Crystal & Space group & System & Method & Remark & Result \\
\hline
hexagonal La$_2$O$_3$ & P$\bar{3}$m1 & O monovacancy (V$_{\mathrm{O}}$), charge -1, spin 1/2, on the O site with 6 La at a mean 2.73 Å, about C3v symmetry, nucleus: La with 6 O at 2.34 to 2.73 Å, 6.13 Å from the atom with the most spin, mean of 3 alike & r2SCAN on HSE06 geometries & this charge is never the stable one; the defect's images may have set the spin's place & integrated spin magnetization in the atom's Voronoi volume -0.004 electrons \\
amorphous HfO$_2$ with 6.7×10¹⁴ OH/cm² & - & HfCl4 adsorbed on a full inhibitor layer of benzenethiol (bound by PhSH + OH* → C6H5S* + H2O; 4.2 per nm²), 1.19 nm² supercell, gas pressure 10 Pa & transition-state theory on r2SCAN+rVV10 & not checked against measurements; one patch of a glass that a learned potential made; with estimated vibrations & log10(θ) at adsorption-desorption equilibrium for the intact molecule, 250 °C, reactions ignored -9.4 \\
amorphous oxide of In and Ga in the atomic ratio 3:1 & - & H atom (neighbours In at 1.80 Å (which has 4 O), In at 2.00 Å (6 O); nearest O at 2.35 and 2.35 Å) at interstitial H (charge -1; as H on metal; nearest metals In at 1.8 Å, In at 2.0 Å, Ga at 2.8 Å, In at 3.0 Å and Ga at 3.1 Å) & HSE06 on r2SCAN geometries & such values missed their lab check, which had only other elements; a learned potential made the glass; usually not the lowest form at this charge & ²H C_Q 0.077 MHz; η (EFG) 0.03 \\
bare amorphous InGaZnO4 & - & C atom (in C6H15InN; bonded to 3 H and N; one of 2 alike) of reacted (3-dimethylaminopropyl)dimethylindium (split into C6H15InN (on O) and CH3 (on In)), coverage 0.86 per nm² & PBEsol ΔSCF on r2SCAN+rVV10 geometries & not checked against measurements; one small patch, and a learned potential made the glass; other products may be lower & core-level C 1s binding-energy shift (relative to C bonded to 3 H and N in gaseous InMe2(dmp)) -0.06 eV \\
rupture of the Si–O linkage of Si(OSiH$_3$)(OH)$_2$-OSiH$_3$ (a molecular model of SiO$_2$) on attack by HF together with H$_3$PO$_4$ in water & - & microsolvated by 3 additional H2O, c(preassociated etchant) = 1 mol/L, associative path & PBE0-D3(BJ)/SMD//B3LYP-D4 & this method missed its lab check & free energy of the pre-reaction complex with respect to the isolated reactants at 25 °C 19.6 kJ/mol; ΔG at 25 °C from the separated reactants to the first transition state (Si–F bond formation with hydrogen transfer) 64.3 kJ/mol; Gibbs energy change from the separated reactants to the first intermediate (adduct) at 25 °C 48.8 kJ/mol; ΔG(separated reactants → adduct Int2) at 25 °C 46.0 kJ/mol; TS3 free energy vs. free reactants (Si-O bond rupture, 25 °C) 52.2 kJ/mol; G(product complex) − G(separated reactants) at 25 °C 20.2 kJ/mol \\
gaseous RuH(CH2CHCHCH2)Cl(CO)2 & - & - & ωB97X-D3(BJ) & a species has a lower, rearranged form & dipole moment 5.59 D \\
gas-phase ion-pair formation e⁻ + Ag(PMe3) → Ag⁻ + PMe3⁺ + e⁻ & - & - & B2GP-PLYP-D3(BJ)//ωB97X-D3(BJ) & not checked against measurements & 0 K thermochemical threshold energy 7.08 eV \\
cubic In$_2$O$_3$ & - & In-site Cr (Cr$_{\mathrm{In}}$), charge +1, spin 1, on the In site with 6 O at a mean 2.19 Å, about C2 symmetry, nucleus: In with 6 O at 2.13 to 2.26 Å, 3.33 Å from the atom with the most spin, mean of 2 alike & PBEsol on HSE06 geometries & the sign means little, as η is near 1 & quadrupolar coupling constant C$_Q$ of ¹¹⁵In 93.5 MHz \\
one Mg atom on free-standing pristine monolayer 1H-WSe2 & - & - & rev-vdW-DF2 on r2SCAN+rVV10 geometries & not checked against measurements & penetration barrier through the sheet from the landing site 4.26 eV \\
Ta$_2$N & P$\bar{3}$1m & W impurity, element-rich limits at μ$_i$ = μ$_i$(pure element) or where a vacancy formation energy reaches zero, other compounds neglected & RPBE on r2SCAN geometries & not checked against measurements; a lower, disordered structure isn't counted; this route is in doubt & equilibrium interstitial diffusion activation energy Q in the Ta-rich limit, measured from its lowest-energy site 8.35 eV; equilibrium interstitial diffusion activation energy Q in the N-rich limit, measured from its lowest-energy site 9.52 eV \\
2H-WS$_2$ (P63/mmc) substitutionally doped with chlorine to 3.7×10²⁰ cm⁻³ (1% of the sulfur sites) & - & non-SOC calculation, bulk layered phase, ordered array of charge-neutral dopants, undoped lattice constants from r2SCAN+rVV10 & LAK on r2SCAN+rVV10 geometries & not checked against measurements; its carriers are neither clearly free nor bound; the conduction band edge is ill-defined & energy change from undoped to doped crystal for the lowest majority-spin sublevel of the conduction band minimum -0.120 eV; spectral weight of the lowest-energy component of the split conduction band edge E$_c$ for majority-spin electrons 54 %; change in energy on doping of the second-lowest component of the split majority-spin conduction band edge 0.037 eV; spectral weight of the second-lowest level into which the conduction band edge splits (majority spin) 38 % \\
amorphous Al$_2$O$_3$ with 7.2×10¹⁴ OH/cm² & - & reaction O-H* + AlMe2(OiPr) → O-AlMe(OiPr)* + CH4 (AlMe2(OiPr) = isopropoxodimethylaluminium) at a full inhibitor layer of (dimethylamino)trimethylsilane (bound by SiMe3(NMe2) + H* → SiC3H9* + C2H7N; 2.7 per nm²), 1.11 nm² supercell, gas pressure 10 Pa & transition-state theory on ωB97M-V//r2SCAN+rVV10 & not checked against measurements; one patch of a glass that a learned potential made; the slab has a lower form; with estimated vibrations & log10 of the net turnover frequency in s⁻¹ at 150 °C, neglecting competing reactions -4.2; log10 of the net turnover frequency in s⁻¹ at 250 °C, neglecting competing reactions -4.5; log10 of the net turnover frequency in s⁻¹ at 350 °C, neglecting competing reactions -4.7 \\
quartz (SiO$_2$) & P3$_2$21 & Si-site Ir (Ir$_{\mathrm{Si}}$), charge 0, spin 3/2, about C1 symmetry, nucleus: Ir with 4 O at 1.84 to 1.86 Å, part of the defect and with the most spin & r2SCAN on HSE06 geometries & - & integrated spin magnetization in the atom's Voronoi volume 1.831 electrons \\
gas-phase reaction Al(CH3CH(CH3)O)(CH3)2 + SiCl(OSiH3)3 → Al(CH3)2Cl + Si(OSiH3)3(OCH(CH3)2) & - & second reactant: a molecular model of a chloride; surface modeled: silica & ωB97M-V//ωB97X-D3(BJ) & - & Eckart-barrier tunneling enhancement factor at the highest saddle point at 100 °C 1; Eckart-barrier tunneling enhancement factor at the highest saddle point at 200 °C 1; Eckart-barrier tunneling enhancement factor at the highest saddle point at 300 °C 1; Eckart-barrier tunneling enhancement factor at the highest saddle point at 400 °C 1 \\
a-In–Ga–Zn–O with cation ratio In:Ga:Zn = 1:1:2 & - & O atom (bonded to 2 In and 1 Zn at 1.93 to 2.17 Å), melt-quench model no. 2, without defects & HSE06 on r2SCAN geometries & such values missed their lab check; a learned potential made the glass & oxygen-17 quadrupolar coupling C_Q 6.54 MHz \\
gaseous InMe2(NEtMe) & - & name: (ethylmethylamido)dimethylindium & ωB97M-V without VV10//ωB97X-D3(BJ) & not checked against measurements & isotropic static electronic polarizability 16.7 Å^3 \\